DFT results

According to PBE+D3(BJ), SbI3 [P-31m] has a Hill-averaged shear modulus G<sub>H</sub> of 6.43 GPa, an E<sub>VRH</sub> of 16.25 GPa, an elastic constant C<sub>11</sub> of 27.66 GPa, an elastic constant C<sub>12</sub> of 8.13 GPa and an elastic constant C<sub>13</sub> of 4.49 GPa.
According to SevenNet-l3i5 (machine-learned potential), wurtzite Si<sub>0.5</sub>Ge<sub>0.5</sub> has a Hill-averaged shear modulus G<sub>H</sub> of 38.52 GPa, an E<sub>VRH</sub> of 98.08 GPa and a relative energy vs. the P3m1 polymorph of 26.00 meV atom⁻¹.
According to PBE+D3(BJ), ordered WS<sub>1.5</sub>Se<sub>0.5</sub> [No. 156] has a Hill-averaged shear modulus G<sub>H</sub> of 48.72 GPa, an E<sub>VRH</sub> of 116.6 GPa, an elastic constant C<sub>11</sub> of 240.3 GPa, an elastic constant C<sub>12</sub> of 48.44 GPa and an elastic constant C<sub>13</sub> of 11.48 GPa.
According to MACE-MPA-0 (machine-learned potential), Ge<sub>2</sub>HfSnO<sub>6</sub> [No. 83] has a Hill-averaged shear modulus G<sub>H</sub> of 71.31 GPa, an E<sub>VRH</sub> of 186.0 GPa, an elastic constant C<sub>11</sub> of 222.8 GPa, an elastic constant C<sub>12</sub> of 129.4 GPa, an elastic constant C<sub>13</sub> of 98.13 GPa and an elastic constant C<sub>33</sub> of 339.6 GPa.
At the PET-OMat-S (machine-learned potential) level, ordered In<sub>0.5</sub>Ga<sub>0.5</sub>Bi [No. 156] shows a Hill-averaged shear modulus G<sub>H</sub> of 15.13 GPa, an E<sub>VRH</sub> of 39.24 GPa, an elastic constant C<sub>11</sub> of 53.83 GPa, an elastic constant C<sub>12</sub> of 24.56 GPa, an elastic constant C<sub>13</sub> of 17.55 GPa and an elastic constant C<sub>33</sub> of 62.48 GPa.
According to MACE-MPA-0+D3(BJ) (machine-learned potential), ordered Sn<sub>0.2</sub>Si<sub>0.8</sub>C [No. 156] has a Hill-averaged shear modulus G<sub>H</sub> of 124.4 GPa, an E<sub>VRH</sub> of 308.3 GPa, an elastic constant C<sub>11</sub> of 394.1 GPa, an elastic constant C<sub>12</sub> of 114.0 GPa, an elastic constant C<sub>13</sub> of 80.31 GPa and an elastic constant C<sub>33</sub> of 433.4 GPa.
According to PBE, wurtzite CdSe has a Hill-averaged shear modulus G<sub>H</sub> of 14.73 GPa, an E<sub>VRH</sub> of 39.85 GPa, an elastic constant C<sub>11</sub> of 65.92 GPa, an elastic constant C<sub>12</sub> of 37.71 GPa and an elastic constant C<sub>13</sub> of 31.16 GPa. As measured, CdSe (P63mc) has a shear modulus of 15.3 GPa, a Young's modulus of 50 GPa, a C11 of 74.1 GPa (hexagonal, single crystal, constant electric field), a C12 of 45.2 GPa (hexagonal, single crystal, constant electric field) and a C13 of 39.3 GPa (single crystal, 298 K).
At the MACE-MPA-0 (machine-learned potential) level, Ag<sub>8</sub>O<sub>3</sub>S [No. 111] (remark: doubtful: it relaxed to a cell whose proportions differ from the given one's by over 8%) shows a Hill-averaged shear modulus G<sub>H</sub> of 3.51 GPa, an E<sub>VRH</sub> of 10.33 GPa, an elastic constant C<sub>11</sub> of 62.70 GPa, an elastic constant C<sub>12</sub> of 56.43 GPa, an elastic constant C<sub>13</sub> of 53.83 GPa and an elastic constant C<sub>33</sub> of 57.87 GPa.
At the MACE-MPA-0 (machine-learned potential) level, PbCu<sub>4</sub>P<sub>10</sub> [No. 160] shows a Hill-averaged shear modulus G<sub>H</sub> of 26.36 GPa, an E<sub>VRH</sub> of 71.36 GPa, an elastic constant C<sub>11</sub> of 113.6 GPa, an elastic constant C<sub>12</sub> of 60.87 GPa, an elastic constant C<sub>13</sub> of 59.59 GPa and an elastic constant C<sub>33</sub> of 149.0 GPa.
According to PET-OMat-S (machine-learned potential), Sn<sub>2</sub>CGe [No. 160] has a Hill-averaged shear modulus G<sub>H</sub> of 30.09 GPa, an E<sub>VRH</sub> of 77.75 GPa, an elastic constant C<sub>11</sub> of 95.62 GPa, an elastic constant C<sub>12</sub> of 38.90 GPa, an elastic constant C<sub>13</sub> of 41.91 GPa and an elastic constant C<sub>33</sub> of 130.4 GPa.
At the PET-OMAD-S (machine-learned potential) level, Ti2NbMoAl12 [Pmmm] shows a Hill-averaged shear modulus G<sub>H</sub> of 81.36 GPa and an E<sub>VRH</sub> of 197.7 GPa.
According to PBE, alpha-Sn [Fd-3m] has a Hill-averaged shear modulus G<sub>H</sub> of 21.02 GPa, an E<sub>VRH</sub> of 52.95 GPa, an elastic constant C<sub>11</sub> of 56.35 GPa, an elastic constant C<sub>12</sub> of 26.81 GPa, an elastic constant C<sub>44</sub> of 26.64 GPa and a Poisson's ratio ν<sub>H</sub> in the Hill approximation of 0.259. In the lab, it shows a C11 of 69.1 GPa (α (diamond cubic)), a C12 of 29 GPa (diamond) and a C44 of 36.2 GPa (gray tin). In the lab, Sn (tetragonal, I41/amd) shows a shear modulus of 20.4 GPa (polycrystal) and a Poisson's ratio of 0.33 (298 K). In the lab, Sn (β, I41/amd) shows a Young's modulus of 50 GPa.
At the PET-MAD-S 1.6 (machine-learned potential) level, InAl2P2As [Imm2] shows a Hill-averaged shear modulus G<sub>H</sub> of 38.39 GPa and an E<sub>VRH</sub> of 97.48 GPa.
According to MACE-MPA-0 (machine-learned potential), VTaN<sub>2</sub> [No. 164] has a Hill-averaged shear modulus G<sub>H</sub> of 116.5 GPa, an E<sub>VRH</sub> of 306.0 GPa, an elastic constant C<sub>11</sub> of 448.8 GPa, an elastic constant C<sub>12</sub> of 198.7 GPa, an elastic constant C<sub>13</sub> of 171.7 GPa and an elastic constant C<sub>33</sub> of 476.2 GPa.
According to MACE-MPA-0 (machine-learned potential), RuTaBa<sub>2</sub>O<sub>6</sub> [No. 123] has a Hill-averaged shear modulus G<sub>H</sub> of 71.39 GPa, an E<sub>VRH</sub> of 185.8 GPa, an elastic constant C<sub>11</sub> of 269.3 GPa, an elastic constant C<sub>12</sub> of 107.7 GPa, an elastic constant C<sub>13</sub> of 116.0 GPa and an elastic constant C<sub>33</sub> of 198.6 GPa.
According to AM05, rock-salt InN [Fm-3m] has a Hill-averaged shear modulus G<sub>H</sub> of 102.3 GPa, an E<sub>VRH</sub> of 257.5 GPa, an elastic constant C<sub>11</sub> of 282.6 GPa, an elastic constant C<sub>12</sub> of 125.2 GPa and an elastic constant C<sub>44</sub> of 122.0 GPa.
According to PET-OMat-S (machine-learned potential), GaIn<sub>2</sub>As<sub>3</sub> [No. 119] (at the lattice parameters of In<sub>2</sub>GaP<sub>3</sub>) has a Hill-averaged shear modulus G<sub>H</sub> of 25.14 GPa, an E<sub>VRH</sub> of 68.91 GPa, an elastic constant C<sub>11</sub> of 129.0 GPa, an elastic constant C<sub>12</sub> of 57.89 GPa, an elastic constant C<sub>13</sub> of 78.53 GPa and an elastic constant C<sub>33</sub> of 110.5 GPa.
According to PET-OMat-S (machine-learned potential), Ni2PCl [P3m1] has a Hill-averaged shear modulus G<sub>H</sub> of 16.81 GPa, an E<sub>VRH</sub> of 46.52 GPa, an elastic constant C<sub>11</sub> of 69.67 GPa, an elastic constant C<sub>12</sub> of 46.08 GPa, an elastic constant C<sub>13</sub> of 63.53 GPa and an elastic constant C<sub>33</sub> of 195.3 GPa.
At the PET-OMat-S (machine-learned potential) level, SnSi<sub>2</sub> [No. 156] shows a Hill-averaged shear modulus G<sub>H</sub> of 39.40 GPa, an E<sub>VRH</sub> of 97.34 GPa, an elastic constant C<sub>11</sub> of 117.2 GPa, an elastic constant C<sub>12</sub> of 35.81 GPa, an elastic constant C<sub>13</sub> of 28.37 GPa and an elastic constant C<sub>33</sub> of 132.1 GPa.
At the GFN1-xTB (tight binding) level, ordered Hf<sub>0.25</sub>Ti<sub>0.75</sub>N [No. 221] shows a Hill-averaged shear modulus G<sub>H</sub> of 112.0 GPa, an E<sub>VRH</sub> of 287.5 GPa, an elastic constant C<sub>11</sub> of 395.4 GPa, an elastic constant C<sub>12</sub> of 134.4 GPa and an elastic constant C<sub>44</sub> of 101.1 GPa.
At the SevenNet-0 (machine-learned potential) level, RuScAl2O6 [R3] shows a Hill-averaged shear modulus G<sub>H</sub> of 70.82 GPa, an E<sub>VRH</sub> of 187.3 GPa, an elastic constant C<sub>11</sub> of 308.5 GPa, an elastic constant C<sub>12</sub> of 171.5 GPa, an elastic constant C<sub>13</sub> of 115.7 GPa and an elastic constant C<sub>33</sub> of 214.2 GPa.
According to PBEsol, ordered Ga<sub>0.5</sub>Al<sub>0.5</sub>Bi [No. 115] (remark: doubtful) has a Hill-averaged shear modulus G<sub>H</sub> of 19.20 GPa, an E<sub>VRH</sub> of 50.11 GPa, an elastic constant C<sub>11</sub> of 69.89 GPa, an elastic constant C<sub>12</sub> of 25.39 GPa, an elastic constant C<sub>13</sub> of 33.37 GPa and an elastic constant C<sub>33</sub> of 61.34 GPa.
According to PBEsol, cubic TiCaO<sub>3</sub> [No. 221] has a Hill-averaged shear modulus G<sub>H</sub> of 110.8 GPa, an E<sub>VRH</sub> of 278.2 GPa, an elastic constant C<sub>11</sub> of 366.3 GPa, an elastic constant C<sub>12</sub> of 100.9 GPa and an elastic constant C<sub>44</sub> of 98.21 GPa. Experiment gives TiCaO3 (perovskite, Pnma) a shear modulus of 104 GPa.
At the MACE-MPA-0 (machine-learned potential) level, Pb<sub>2</sub>LaNaO<sub>6</sub> [No. 123] shows a Hill-averaged shear modulus G<sub>H</sub> of 49.93 GPa, an E<sub>VRH</sub> of 131.5 GPa, an elastic constant C<sub>11</sub> of 218.0 GPa, an elastic constant C<sub>12</sub> of 61.29 GPa, an elastic constant C<sub>13</sub> of 75.64 GPa and an elastic constant C<sub>33</sub> of 218.3 GPa.
At the PBEsol level, Ca3AsBr3 [Pm-3m] (on the lattice of Ca3AsCl3) shows a Hill-averaged shear modulus G<sub>H</sub> of 29.26 GPa, an E<sub>VRH</sub> of 74.43 GPa, an elastic constant C<sub>11</sub> of 132.0 GPa, an elastic constant C<sub>12</sub> of 15.59 GPa and an elastic constant C<sub>44</sub> of 17.76 GPa.
At the LDA level, CsZnF3 [Pm-3m] shows a Hill-averaged shear modulus G<sub>H</sub> of 41.99 GPa, an E<sub>VRH</sub> of 109.4 GPa, an elastic constant C<sub>11</sub> of 138.2 GPa, an elastic constant C<sub>12</sub> of 70.01 GPa and an elastic constant C<sub>44</sub> of 48.27 GPa.
According to LDA, Ba<sub>2</sub>CsPCl<sub>2</sub> [No. 187] has a Hill-averaged shear modulus G<sub>H</sub> of 13.41 GPa, an E<sub>VRH</sub> of 34.97 GPa, an elastic constant C<sub>11</sub> of 46.42 GPa, an elastic constant C<sub>12</sub> of 25.02 GPa and an elastic constant C<sub>13</sub> of 18.42 GPa.
At the MACE-MPA-0 (machine-learned potential) level, Cs<sub>2</sub>S<sub>3</sub> [No. 36] shows a Hill-averaged shear modulus G<sub>H</sub> of 4.19 GPa, an E<sub>VRH</sub> of 11.31 GPa, a Poisson's ratio ν<sub>H</sub> in the Hill approximation of 0.350, a speed of sound (longitudinal, polycrystalline) of 2.360 km/s, a transverse elastic wave velocity in the polycrystal of 1.133 km/s and a Debye temperature derived from elastic moduli of 114.0 K.
According to PET-OMat-S (machine-learned potential), Ba2ZrMnO6 [P4/mmm] has a Hill-averaged shear modulus G<sub>H</sub> of 87.35 GPa, an E<sub>VRH</sub> of 214.9 GPa, an elastic constant C<sub>11</sub> of 241.5 GPa, an elastic constant C<sub>12</sub> of 76.93 GPa, an elastic constant C<sub>13</sub> of 72.63 GPa and an elastic constant C<sub>33</sub> of 266.8 GPa.
According to MACE-MPA-0 (machine-learned potential), Fe2PtNi9 [P4/mmm] has a Hill-averaged shear modulus G<sub>H</sub> of 97.31 GPa, an E<sub>VRH</sub> of 253.2 GPa, an elastic constant C<sub>11</sub> of 293.1 GPa, an elastic constant C<sub>12</sub> of 172.3 GPa, an elastic constant C<sub>13</sub> of 168.7 GPa and an elastic constant C<sub>33</sub> of 303.7 GPa.
At the PBEsol level, ordered Ga<sub>0.5</sub>Al<sub>0.5</sub>As [No. 160] (at the lattice parameters of GaAlP<sub>2</sub>) shows a Hill-averaged shear modulus G<sub>H</sub> of 34.19 GPa, an E<sub>VRH</sub> of 92.82 GPa, an elastic constant C<sub>11</sub> of 165.6 GPa, an elastic constant C<sub>12</sub> of 82.71 GPa, an elastic constant C<sub>13</sub> of 70.43 GPa and an elastic constant C<sub>33</sub> of 200.4 GPa.
At the GFN1-xTB (tight binding) level, GaIn<sub>5</sub>P<sub>6</sub> [No. 156] shows a Hill-averaged shear modulus G<sub>H</sub> of 27.09 GPa, an E<sub>VRH</sub> of 71.84 GPa, an elastic constant C<sub>11</sub> of 105.2 GPa, an elastic constant C<sub>12</sub> of 51.21 GPa, an elastic constant C<sub>13</sub> of 43.63 GPa and an elastic constant C<sub>33</sub> of 134.5 GPa.